Simulation summary

At the MACE-MPA-0 (machine-learned potential) level, Zr2Si3C5 (space group I-4m2) shows a lowest optical phonon at the zone centre (negative if imaginary) of 70.75 cm⁻¹.
At the MACE-MPA-0 (machine-learned potential) level, YFeGa (space group P4/nmm) shows a lowest optical phonon at the zone centre (negative if imaginary) of 11.06 cm⁻¹.
At the PET-OMat-S+D3(BJ) (machine-learned potential) level, C4H5BrN2O (space group P-1) (under 1 GPa pressure) shows a lowest optical phonon at the zone centre (negative if imaginary) of 48.34 cm⁻¹.
At the MACE-MPA-0 (machine-learned potential) level, PdAg6Au2In3 (space group P3m1) shows a lowest optical phonon at the zone centre (negative if imaginary) of 22.35 cm⁻¹.
At the DFT-LDA level, CS2 (space group P42/mnm) (at 0.5 GPa) shows a lowest optical phonon at the zone centre (negative if imaginary) of 66.64 cm⁻¹.
At the r2SCAN meta-GGA level, L21 UNi2In (+3.6% equibiaxial strain in (001)) (remark: doubtful) shows a lowest optical phonon at the zone centre (negative if imaginary) of -74.10 cm⁻¹.
At the GGA-PBEsol level, Sr3In3Ge2TaO14 (space group P321) shows a lowest optical phonon at the zone centre (negative if imaginary) of -87.35 cm⁻¹, a mean electronic relative permittivity of 3.799, a long-wavelength refractive index (mean over directions) of 1.949 and a birefringence (extraordinary less ordinary index) of 0.122.
According to MACE-MPA-0 (machine-learned potential), La4Al2O (space group I4/mmm) has a lowest optical phonon at the zone centre (negative if imaginary) of 26.79 cm⁻¹.
At the r2SCAN+D3(BJ) level, C10H6N4O4 (space group Fmmm) (under 1.5 GPa pressure) (remark: doubtful) shows a lowest optical phonon at the zone centre (negative if imaginary) of 90.48 cm⁻¹.
At the PET-OMAD-S+D3(BJ) (machine-learned potential) level, C7H13Cl2N (space group P212121) (under 2 GPa pressure) shows a lowest optical phonon at the zone centre (negative if imaginary) of 24.02 cm⁻¹.
According to MACE-MPA-0 (machine-learned potential), SrCa2CuSi2O8 (space group P-3m1) has a lowest optical phonon at the zone centre (negative if imaginary) of -164.2 cm⁻¹.
According to r2SCAN+D3(BJ), C22H12N2O2S (space group P-1) (under 1 GPa pressure) has a lowest optical phonon at the zone centre (negative if imaginary) of 42.22 cm⁻¹.
According to SevenNet-l3i5 (machine-learned potential), Mg2Zr2PdAuIn2 (space group P-4m2) has a lowest optical phonon at the zone centre (negative if imaginary) of -42.77 cm⁻¹.
According to GGA-PBEsol, Li2HCl (space group R-3m) has a lowest optical phonon at the zone centre (negative if imaginary) of 231.3 cm⁻¹.
At the PET-OMat-S (machine-learned potential) level, Mn4Co3Pd (space group P4/mmm) shows a lowest optical phonon at the zone centre (negative if imaginary) of 91.54 cm⁻¹.
At the SevenNet-0+D3(BJ) (machine-learned potential) level, C4H10F4GeS2 (space group P21/c) (under 3 GPa pressure) shows a lowest optical phonon at the zone centre (negative if imaginary) of 44.79 cm⁻¹.
According to EAM (force field), FeCu (space group P4/mmm) has a lowest optical phonon at the zone centre (negative if imaginary) of 169.5 cm⁻¹.
According to rVV10, C14H30Cl2N4O8 (space group P1) (at 1 GPa) has a lowest optical phonon at the zone centre (negative if imaginary) of 34.28 cm⁻¹.
According to PET-MAD-S 1.6 (machine-learned potential), CaLaInSn (space group Amm2) has a lowest optical phonon at the zone centre (negative if imaginary) of 57.64 cm⁻¹.
According to MACE-MPA-0 (machine-learned potential), B5N2PAs2 (space group R3m) has a lowest optical phonon at the zone centre (negative if imaginary) of 99.69 cm⁻¹.
At the MACE-MPA-0 (machine-learned potential) level, Sr2HfNbO6 (space group P4/mmm) shows a lowest optical phonon at the zone centre (negative if imaginary) of -44.11 cm⁻¹.
At the PET-OMat-S (machine-learned potential) level, Hf4CrC2Te (space group P-6m2) shows a lowest optical phonon at the zone centre (negative if imaginary) of 50.66 cm⁻¹.
At the GGA-PBEsol level, Au5SnAs2 (space group Immm) shows a lowest optical phonon at the zone centre (negative if imaginary) of 23.38 cm⁻¹.
According to CHGNet 0.3.0+D3(BJ) (machine-learned potential), C18H8B2N4O4 (space group P-1) (at 1 GPa) has a lowest optical phonon at the zone centre (negative if imaginary) of -37.06 cm⁻¹.
At the GGA-PBEsol level, Cu2HgSiS2Se2 (space group Fmm2) shows a lowest optical phonon at the zone centre (negative if imaginary) of 32.61 cm⁻¹.
According to DFT-LDA, VMnCoPd (space group Pmmm) (remark: doubtful) has a lowest optical phonon at the zone centre (negative if imaginary) of 135.9 cm⁻¹.
According to PET-MAD-S 1.6+D3(BJ) (machine-learned potential), C6HBr2N3O6 (space group C2) has a lowest optical phonon at the zone centre (negative if imaginary) of 42.05 cm⁻¹.
According to MACE-MPA-0+D3(BJ) (machine-learned potential), AlInSi2O6 (space group P312) has a lowest optical phonon at the zone centre (negative if imaginary) of 88.62 cm⁻¹.
According to BEEF-vdW, Ca2MnBr6 (space group R-3) has a lowest optical phonon at the zone centre (negative if imaginary) of 44.92 cm⁻¹.
According to MACE-MPA-0 (machine-learned potential), ZrW3Si2 (space group Fmm2) has a lowest optical phonon at the zone centre (negative if imaginary) of 80.81 cm⁻¹.
At the r2SCAN+D3(BJ) level, C7H9N (space group C2/c) (under 1.5 GPa pressure) shows a lowest optical phonon at the zone centre (negative if imaginary) of 39.62 cm⁻¹.
According to r2SCAN meta-GGA, CuNiAl (space group P3m1) has a lowest optical phonon at the zone centre (negative if imaginary) of 72.91 cm⁻¹.